{"formula": "MnCaSb2(101)", "sg": "P4/nmm, tetragonal", "case": "film 7.9 angstroms in thickness", "xc": "r²SCAN", "remark": "not the ground state; doubtful", "E_vac − EF [eV]": 3.94}
{"formula": "Mg3ZnO4", "sg": "P4/nmm", "xc": "HSE", "calculated smallest valence-to-conduction band gap at the same k-point [eV]": 5.320}
{"formula": "NiPdCo", "sg": "C2/m, monoclinic", "xc": "PET-OMat-S (machine-learned potential)", "modulus of rigidity (Hill average) [GPa]": 77.16, "modulus of elasticity (Hill average) [GPa]": 202.2, "polycrystalline Poisson's ratio ν (Hill average)": 0.310, "polycrystalline longitudinal sound velocity [km s⁻¹]": 5.306, "isotropic aggregate VS [km s⁻¹]": 2.784, "ΘD (elastic) [K]": 399.9}
{"formula": "Ir4Rh4Zn4AlIn3", "sg": "P-43m", "xc": "r²SCAN", "remark": "doubtful", "near-Fermi-level density of states (DOS, window half-width ≈ 0.4 eV) [states/eV per atom]": 0.313}
{"formula": "Al3Mo5(001)", "sg": "I4/mcm, tetragonal", "case": "film 11.1 angstroms in thickness", "xc": "optB88-vdW", "E_vac − EF [eV]": 4.24}
{"formula": "BiSbSe2Te", "sg": "P-1", "case": "Br substituting for Se (next to 2 Bi and 1 Sb), 1 in 12", "xc": "r2SCAN+D3(BJ)", "lattice parameter along the a axis [angstrom]": 4.243, "lattice parameter b [angstrom]": 7.279, "lattice parameter c [angstrom]": 10.17, "average distance from the dopant site to its 3 nearest neighbors [angstrom]": 3.050, "atomic volume change ΔΩ/Ω0 [%]": 1.333}
{"formula": "ZnLiRuZr3", "sg": "I4/mmm, tetragonal", "xc": "GGA-PBEsol", "near-Fermi-level density of states (DOS, window half-width ≈ 0.4 eV) [states/eV per atom]": 0.747, "modulus of rigidity (Hill average) [GPa]": 48.95, "modulus of elasticity (Hill average) [GPa]": 128.6, "maximum zone-centre phonon frequency ω_max of the modelled cell [cm-1]": 408.4, "Zr3RuZn2–Zr3RuLi2 mixing energy (P4/mmm endmembers as reference) [meV atom⁻¹]": -39.62, "polycrystalline Poisson's ratio ν (Hill average)": 0.313}
{"formula": "FeSi2", "sg": "Cmce", "case": "Hf substituting for Fe (site 2 of 2), 1 in 16", "xc": "DFT-LDA", "calculated widest DOS gap near the Fermi level EF [eV]": 0.432, "calculated energy separation between the highest filled and lowest empty states [eV]": 0.432, "experiment": "undoped FeSi2 (β, Cmce): band gap 0.85 eV (direct)"}
{"formula": "Co7Hf4Ge6", "sg": "Im-3m, cubic", "case": "Cd_Ge center, 16.7% Cd doping", "xc": "WC", "near-Fermi-level density of states (DOS, window half-width ≈ 0.4 eV) [states/eV per atom]": 0.569}
{"formula": "InNiBi", "sg": "F-43m", "xc": "MACE-MPA-0 (machine-learned potential)", "bulk elastic modulus [GPa]": 66}
{"formula": "PdNbGe", "sg": "P-62m, hexagonal", "case": "Vac_Ge (q = 0) center (next to 6 Nb and 3 Pd), 27-atom supercell", "xc": "r²SCAN", "near-Fermi-level density of states (DOS, window half-width ≈ 0.4 eV) [states/eV per atom]": 0.657}
{"formula": "BiRuPb2O6", "case": "thin (001)-oriented layer, roughly 8 angstroms thick, using the ordered phase's crystallographic axes, outermost lead atoms replaced by barium", "xc": "GGA-PBEsol", "conduction band minimum below the vacuum level [eV]": 2.37}
{"formula": "Ge3SSeTe", "sg": "Cm", "case": "(010) surface, 7.9 Å film", "xc": "r2SCAN+rVV10", "ionization potential [eV]": 4.97}
{"formula": "γ-nickel(111)", "case": "film 14.0 angstroms in thickness", "xc": "PET-OMat-S (machine-learned potential)", "E_surf [J/m²]": 2.04, "experiment": "Ni (Fm-3m): mean surface energy 1.94 J/m² (at melting point, in vacuum, zero creep)"}
{"formula": "AuNbZr2(110)", "sg": "P4/mmm, tetragonal", "case": "film 4.8 angstroms in thickness", "xc": "SCAN+rVV10", "E_vac − EF [eV]": 4.07}
{"formula": "In2TlRbCl4", "sg": "P2/m, monoclinic", "xc": "mBEEF", "atomic volume [Å³ per atom]": 35.4}